Calculations on CdCuF4 in I4/mcm with r2SCAN yield a mean phonon frequency (Cu) of 215 cm-1, a mean phonon frequency (Cd) of 135 cm-1 and a mean phonon frequency (F) of 292 cm-1.

Calculations on antifluorite Li2Te in Fm-3m with r2SCAN yield a mean phonon frequency (Li) of 278 cm-1 and a mean phonon frequency (Te) of 86 cm-1.

With r2SCAN, we obtain for CuPd7 in Fm-3m a mean phonon frequency (Pd) of 145 cm-1 and a mean phonon frequency (Cu) of 138 cm-1.

With r2SCAN, we obtain for La4O4Se3 in Amm2 a mean phonon frequency (La) of 134 cm-1, a mean phonon frequency (O) of 354 cm-1 and a mean phonon frequency (Se) of 124 cm-1.

With r2SCAN, we obtain for GaScSr2S5 in Cmc21 a mean phonon frequency (Sr) of 112 cm-1, a mean phonon frequency (Sc) of 209 cm-1, a mean phonon frequency (Ga) of 179 cm-1 and a mean phonon frequency (S) of 230 cm-1.

Calculations on Sn2CdBeAs4 in I-42m with r2SCAN+rVV10 yield a mean phonon frequency (Be) of 462 cm-1, a mean phonon frequency (Cd) of 106 cm-1, a mean phonon frequency (Sn) of 135 cm-1 and a mean phonon frequency (As) of 171 cm-1.

Calculations on NiWO4 in P2/c with r2SCAN+U yield a mean phonon frequency (Ni) of 216 cm-1, a mean phonon frequency (W) of 197 cm-1 and a mean phonon frequency (O) of 487 cm-1.

With r2SCAN+U, we obtain for potassium tetrafluoromanganate(III) (KMnF4) in P21/c a mean phonon frequency (K) of 124 cm-1, a mean phonon frequency (Mn) of 301 cm-1 and a mean phonon frequency (F) of 281 cm-1.

With r2SCAN+rVV10, we obtain for tellurium disulfide (TeS2) in C2 a mean phonon frequency (Te) of 94 cm-1 and a mean phonon frequency (S) of 222 cm-1.

With r2SCAN, we obtain for MgCaGe in Pnma a mean phonon frequency (Ca) of 160 cm-1, a mean phonon frequency (Mg) of 223 cm-1 and a mean phonon frequency (Ge) of 135 cm-1.

Calculations on RhCaF6 in P312 with r2SCAN yield a mean phonon frequency (Ca) of 212 cm-1, a mean phonon frequency (Rh) of 276 cm-1 and a mean phonon frequency (F) of 286 cm-1.

With r2SCAN+U, we obtain for BFN (Ba2FeNbO6) in P63/mmc a mean phonon frequency (Ba) of 105 cm-1, a mean phonon frequency (Fe) of 238 cm-1, a mean phonon frequency (Nb) of 248 cm-1 and a mean phonon frequency (O) of 378 cm-1.